Computed values

## bare (111)-oriented platinum surface, ordered monolayer of the phosphonic acid C12H24F3O3P (R-PO(OH)2 → RPO3H* + ½ H2, R = 12,12,12-trifluorododecyl)
optB88-vdW on rev-vdW-DF2 geometries results
remark: not checked against measurements; a small difference, which magnifies errors
ΔE per added molecule (3.75 → 4.28 molecules/nm², ΔE < 0 favorable): -2.2 eV

## unfunctionalized AlN(10-10), ordered monolayer of the phosphonic acid C18H39O3P (R-PO(OH)2 → RPO3H* + H*, R = octadecyl, H* on a surface anion)
rev-vdW-DF2 results
remark: not checked against measurements; a small difference, which magnifies errors; at one density or more, protons moved, so the layer isn't quite the equation's product; at one density or more, the molecules pull a cation off the surface, and may etch it
ΔE per added molecule (3.24 → 4.32 molecules/nm², ΔE < 0 favorable): -4.6 eV

## unfunctionalized RuO2(110), ordered monolayer of the phosphonic acid C4H11O3P (R-PO(OH)2 → RPO3H* + H*, R = butyl, H* on a surface anion)
rev-vdW-DF2 results
remark: not checked against measurements; r2SCAN+rVV10's magnetism here may be an artefact; a small difference, which magnifies errors; at one density or more, not every molecule is bonded to the surface; at one density or more, a proton has passed between the heads, so the equation gives their average form; at one density or more, without spin, though the layer may be magnetic
ΔE per added molecule (3.40 → 5.10 molecules/nm², ΔE < 0 favorable): -1.4 eV

## clean wz-ZnO(10-10) surface, ordered monolayer of the phosphonic acid C6H7O3P (R-PO(OH)2 → RPO3H* + H*, R = phenyl, H* on a surface anion)
rev-vdW-DF2 results
remark: not checked against measurements; a small difference, which magnifies errors; at one density or more, protons moved, so the layer isn't quite the equation's product
ΔE per added molecule (2.39 → 2.98 molecules/nm², ΔE < 0 favorable): -3.4 eV
ΔE per added molecule (2.98 → 3.98 molecules/nm², ΔE < 0 favorable): -2.2 eV

## bare ZrN(100), ordered monolayer of the phosphonic acid C6H7O3P (R-PO(OH)2 → RPO3H* + ½ H2, R = phenyl)
optB88-vdW on rev-vdW-DF2 geometries results
remark: not checked against measurements; a small difference, which magnifies errors
ΔE per added molecule (3.18 → 3.82 molecules/nm², ΔE < 0 favorable): -4.8 eV
ΔE per added molecule (3.82 → 4.77 molecules/nm², ΔE < 0 favorable): -4.4 eV

## bare tetragonal SrTiO3(001), TiO2-ended, ordered monolayer of the phosphonic acid C4H11O3P (R-PO(OH)2 → RPO3H* + H*, R = butyl, H* on a surface anion)
r2SCAN+rVV10 on rev-vdW-DF2 geometries results
remark: not checked against measurements; a small difference, which magnifies errors
ΔE per added molecule (2.20 → 3.30 molecules/nm², ΔE < 0 favorable): -3.8 eV

## bare Au(111), ordered monolayer of the carboxylic acid C8H8O2 (R-COOH → RCOO* + ½ H2, R = benzyl)
optB88-vdW on rev-vdW-DF2 geometries results
remark: not checked against measurements; without the herringbone reconstruction; a small difference, which magnifies errors
ΔE per added molecule (3.43 → 3.92 molecules/nm², ΔE < 0 favorable): 0.0 eV
ΔE per added molecule (3.92 → 4.58 molecules/nm², ΔE < 0 favorable): 0.1 eV

## bare Ag(111), ordered monolayer of the carboxylic acid C12H24O2 (R-COOH → RCOO* + ½ H2, R = undecyl)
r2SCAN+rVV10 on rev-vdW-DF2 geometries results
remark: not checked against measurements; a small difference, which magnifies errors
ΔE per added molecule (3.97 → 4.63 molecules/nm², ΔE < 0 favorable): -1.2 eV
ΔE per added molecule (4.63 → 5.56 molecules/nm², ΔE < 0 favorable): -1.8 eV

## bare rutile TiO2(110), ordered monolayer of the amine C18H39N (R-NH2 → RNH2*, R = octadecyl)
BEEF-vdW on rev-vdW-DF2 geometries results
remark: not checked against measurements; sensitive to the slab's thickness; a small difference, which magnifies errors
ΔE per added molecule (2.61 → 3.49 molecules/nm², ΔE < 0 favorable): -0.8 eV

## β-Ga2O3, clean (010) surface, ordered monolayer of the amine C8H19N (R-NH2 → RNH2*, R = octyl)
rev-vdW-DF2 results
remark: not checked against measurements; the uncoated surface has a lower, rebuilt form; a small difference, which magnifies errors; at one density or more, includes a rearrangement of the surface
ΔE per added molecule (1.46 → 2.91 molecules/nm², ΔE < 0 favorable): -2.0 eV
ΔE per added molecule (2.91 → 4.37 molecules/nm², ΔE < 0 favorable): -1.9 eV

## bare WC(0001), ending in W, ordered monolayer of the amine C8H19N (R-NH2 → RNH2*, R = octyl)
r2SCAN+rVV10 on rev-vdW-DF2 geometries results
remark: not checked against measurements; a small difference, which magnifies errors
ΔE per added molecule (3.90 → 4.55 molecules/nm², ΔE < 0 favorable): -1.5 eV
ΔE per added molecule (4.55 → 5.47 molecules/nm², ΔE < 0 favorable): -1.0 eV

## unfunctionalized RuAl(110), ordered monolayer of the carboxylic acid C8H8O2 (R-COOH → RCOO* + ½ H2, R = benzyl)
rev-vdW-DF2 results
remark: not checked against measurements; r2SCAN+rVV10's magnetism here may be an artefact; a small difference, which magnifies errors; at one density or more, a ring has leant over, and binds through its carbons
ΔE per added molecule (3.19 → 3.99 molecules/nm², ΔE < 0 favorable): -0.9 eV